- BaMgNi in P21/m: r2SCAN+rVV10 volume per atom 30 A^3/atom